{"formula": "Si(100)-p(2×2) (clean, buckled dimers)", "case": "band of the C-C stretch of CH3 bonded to C (mixed with the N-C stretch of CH2 bonded to C and N; N-C stretch of CH3 bonded to N; the 2nd highest in wavenumber of 3 such; one mode per cell) at the reacting site after the step Hf(NEtMe)4 → Hf(NEtMe)3* + NEtMe*, supercell cross-section 1.2 nm²", "xc": "r2SCAN+rVV10", "remark": "not checked against measurements; the product may have lower forms", "infrared intensity per cell for polarization perpendicular to the surface [km/mol]": 6.2}
{"formula": "Zn impurity at the Σ9 (114)[1-10] symmetric tilt grain boundary in face-centered cubic Ir", "case": "Ir substitutional site, 3.4 Å off the boundary plane, 1 solute/1.25 nm²", "xc": "r²SCAN", "remark": "this method missed its lab check", "energy change on moving the solute from a substitutional site in bulk Ir to the segregation site [eV]": -0.31}
{"formula": "alpha-alumina", "sg": "R-3c", "case": "Hf dopant on an Al site paired with a Zr dopant on an Al site, charge 0, atom: O with 2 Al at 1.83 to 1.84 Å, 1 Hf at 2.15 Å and 1 Zr at 2.19 Å, 2.1 Å from the defect", "xc": "r²SCAN", "ground-state Bader charge of O [e]": -1.54, "Bader charge difference Δq of O (defective minus pristine crystal) [e]": 0.13}
{"formula": "InGaZnO4", "sg": "P2/m", "case": "Zn on Ga's site next to a vacancy of Ga, with its cations ordered, net spin 4 μB at charge +2 and 3 μB at charge +1", "xc": "DD-r2SCAN", "remark": "the same atoms are lower as another defect", "(+2/+1) defect level above the top of the valence band [eV]": 0.78, "(+2/+1) defect level below the bottom of the conduction band [eV]": 3.30}
{"formula": "a-InGaZnO (In:Ga:Zn = 10:1:1)", "case": "In atom (with a share of the trapped electrons; neighbours O at 2.16, 2.22, 2.26 and 2.28 Å; nearest metal In at 2.87 Å; 1.91 Å from the defect) at an O vacancy with one H 2.3 Å away (charge -1; as H on metal; the missing O was bonded to 3 In; the metals nearest to the vacant site are In at 1.5 Å, In at 1.9 Å, In at 2.3 Å, In at 3.1 Å and In at 3.5 Å)", "xc": "HSE06 ΔSCF on r2SCAN geometries", "remark": "not checked against measurements; a learned potential made the glass; it may ionize in a larger cell; metals trap two of the electrons, and in HSE06 such forms are almost never as stable as charge +1; without the cell's charged background, about 0.2 eV higher per unit of positive charge", "In 3d binding energy relative to the average for indium in the defect-free film [eV]": -0.16}
{"formula": "Al2O3 on (0001) 4H-SiC", "case": "O atom (bonded to 3 Al at 1.80 to 1.87 Å; 2.6 Å from the defect's centre; 2.8 Å into the amorphous Al2O3 from the interface at the Si face (0001) of 4H-SiC) at interstitial H (charge -1; 2.8 Å into the amorphous Al2O3 from the interface at the Si face (0001) of 4H-SiC) in a stack", "xc": "HSE06 ΔSCF", "remark": "atoms' shifts narrowly missed their lab check; one small model of the interface; includes a wider rearrangement of the stack; atoms move off their sites", "O 1s core-level shift (CLS) referenced to the same atom in the defect-free cell [eV]": -1.38}
{"formula": "Si0.5Ge0.5(100)-(2×1), with one Cl on each dimer atom", "case": "etch step (*Ge)2(*GeCl)SiCl + Cl2(g) → (*Ge)2SiCl2 + *GeCl2 (Cl2 breaking the Si-Ge dimer bond), at the Si that starts bonded to Cl at 2.04, Ge at 2.38, Ge at 2.39 and Ge at 2.46 Å, whose 2.46 Å bond breaks, 1.22 nm² cell", "xc": "r2SCAN+rVV10", "remark": "one random arrangement of the alloy", "zero-point energy correction to the adsorption energy prior to reaction [eV]": 0.02, "zero-point energy correction to the reaction energy relative to the separated reactants [eV]": 0.04}
{"formula": "amorphous form of Ga2O3", "case": "O atom (bonded to 3 Ga; 3.65 Å from the defect) at an O vacancy (charge 0; the missing O was bonded to 3 Ga; nearest metals Ga at 1.7 Å, Ga at 1.7 Å, Ga at 2.1 Å, Ga at 3.1 Å and Ga at 3.2 Å)", "xc": "HSE06 on r2SCAN geometries", "remark": "such values missed their lab check; a learned potential made the glass", "C_Q(¹⁷O) [MHz]": 4.94}
{"formula": "GaN (wurtzite), Mg content 8.33% and Ti content 8.33% of cation sites", "case": "(0001) film, -2% biaxial strain, one Ga40Mg4Ti4N48 SQS, lowest-barrier unconstrained switching path found, 48 f.u.", "xc": "PBEsol", "remark": "not checked against measurements", "energy barrier for polarization reversal [meV per formula unit]": 106.6}
{"formula": "the reaction MoO2(acac)2* → MoO2(CH3C(O)CC(CH3)O)(acac)* + H* on Mo(110) precovered with 24.0 B per nm²", "case": "1.75 nm² cell, acac: acetylacetonate", "xc": "harmonic transition-state theory on r2SCAN+rVV10//rev-vdW-DF2", "remark": "the same calculation in rev-vdW-DF2 missed its lab check on clean surfaces' barriers; the barrier may be too high, as the path starts above the reactants' lowest state; the search may have missed a lower arrangement of the layer; may be too fast, as any rise to the separated fragments isn't counted", "base-10 logarithm of the reactive sticking coefficient at 300 °C": 0.0}
{"formula": "monoclinic zirconia", "case": "Cr dopant on a Zr site, charge -1, spin 3/2, about C1 symmetry, nucleus: O with 1 Cr at 2.09 Å and 3 Zr at 2.15 to 2.26 Å, 2.09 Å from the atom with the most spin", "xc": "HSE06", "PAW-sphere p spin population of the atom [electrons]": -0.007}
{"formula": "diffusion of the pair of substitutional Al and a vacancy on Ta sites along the Σ13 (31-40) twin boundary in WC-type TaN", "xc": "PBEsol", "remark": "not checked against measurements", "diffusion barrier along [0001] [eV]": 2.74, "diffusion barrier along [5-720] [eV]": 4.68}